{"compound": "V3Cr2", "space_group": "No. 139", "method": "SevenNet-l3i5 (machine-learned potential)", "bulk modulus K [GPa]": 240}
{"compound": "Y3Pd3Al2Cd", "space_group": "No. 38", "method": "PET-OMat-S (machine-learned potential)", "bulk modulus K [GPa]": 88}
{"compound": "Zr2I5F", "space_group": "No. 38", "method": "r²SCAN+D3(BJ)", "bulk modulus K [GPa]": 11}
{"compound": "Ti2WCo6Ni3", "space_group": "No. 160", "method": "DFT (PBEsol)", "bulk modulus K [GPa]": 253}
{"compound": "PdMn", "space_group": "P4/mmm", "method": "hybrid DFT (HSE06)", "remark": "doubtful: it relaxed to a cell whose proportions differ from the given one's by over 8%", "bulk modulus K [GPa]": 122}
{"compound": "Pd2AuCuSn4", "space_group": "No. 164", "method": "hybrid DFT (HSE06)", "bulk modulus K [GPa]": 100}
{"compound": "MgAu5Sn", "space_group": "No. 123", "method": "DFT (r2SCAN)", "bulk modulus K [GPa]": 105}
{"compound": "MgPd2Ag", "space_group": "No. 225", "method": "optB88-vdW", "bulk modulus K [GPa]": 111}
{"compound": "ordered In0.5Al0.5P0.5Sb0.5", "space_group": "No. 156", "method": "PBEsol+D3", "bulk modulus K [GPa]": 61}
{"compound": "LuBiO3", "space_group": "No. 161", "method": "DFT (PBEsol)", "bulk modulus K [GPa]": 93}
{"compound": "SrGeF6", "space_group": "Fm-3m", "method": "SevenNet-0 (machine-learned potential)", "bulk modulus K [GPa]": 51}
{"compound": "WCo3", "space_group": "No. 223", "method": "DFT (PBEsol)", "bulk modulus K [GPa]": 280}
{"compound": "TaMnCoAl", "space_group": "F-43m", "method": "DFT (PBEsol)", "bulk modulus K [GPa]": 229}
{"compound": "CeIrAl4Ga2", "space_group": "No. 123", "method": "PET-OMat-S (machine-learned potential)", "bulk modulus K [GPa]": 89}
{"compound": "lead sulfide", "space_group": "No. 139", "method": "r²SCAN+rVV10", "remark": "doubtful: two programs disagree under rev-vdW-DF2", "bulk modulus K [GPa]": 61, "experiment": "PbS (galena, Fm-3m): bulk modulus 58.6 GPa (single crystal, 298 K, adiabatic)"}
{"compound": "CaNbO2", "space_group": "R-3m", "method": "PET-OMat-S (machine-learned potential)", "bulk modulus K [GPa]": 175}
{"compound": "MnAlB", "space_group": "No. 65", "method": "DFT (PBEsol)", "bulk modulus K [GPa]": 177}
{"compound": "Ge2TiSiO8", "space_group": "No. 47", "method": "rigid-ion Morse (force field)", "bulk modulus K [GPa]": 275}
{"compound": "nitrosyl fluoride", "space_group": "No. 19", "method": "rVV10", "bulk modulus K [GPa]": 12}
{"compound": "YIrGe2", "space_group": "Cmcm", "method": "DFT (r2SCAN)", "bulk modulus K [GPa]": 124}
{"compound": "MgScRhPt", "space_group": "No. 216", "method": "DFT (r2SCAN)", "bulk modulus K [GPa]": 143}
{"compound": "KNbSe2", "space_group": "No. 194", "method": "DFT (LDA)", "bulk modulus K [GPa]": 70}
{"compound": "NbSn2S6", "space_group": "No. 148", "method": "rVV10", "bulk modulus K [GPa]": 37}
{"compound": "Mg2Sn3O8", "space_group": "No. 12", "method": "DFT (PBEsol)", "bulk modulus K [GPa]": 121}
{"compound": "Zr4Li", "space_group": "No. 12", "method": "PET-OMAD-S (machine-learned potential)", "bulk modulus K [GPa]": 78}
{"compound": "CaAuO2", "space_group": "No. 65", "system": "in the SrAuO2 lattice", "method": "DFT (r2SCAN)", "bulk modulus K [GPa]": 64}
{"compound": "CaPb3", "space_group": "No. 221", "method": "DFT (r2SCAN)", "bulk modulus K [GPa]": 42}
{"compound": "Hf5Al3", "space_group": "No. 140", "method": "PET-OMat-S (machine-learned potential)", "bulk modulus K [GPa]": 113}
{"compound": "InSc2Ni", "space_group": "No. 123", "method": "MACE-MPA-0 (machine-learned potential)", "bulk modulus K [GPa]": 80}
{"compound": "YTaPb", "space_group": "No. 129", "method": "hybrid DFT (HSE06)", "bulk modulus K [GPa]": 98}
{"compound": "CoCu6Al", "space_group": "No. 123", "method": "EAM (force field)", "bulk modulus K [GPa]": 94}
{"compound": "Ru7Ga3", "space_group": "No. 12", "system": "in the Fe7Ga3 lattice", "method": "MACE-MPA-0 (machine-learned potential)", "bulk modulus K [GPa]": 517}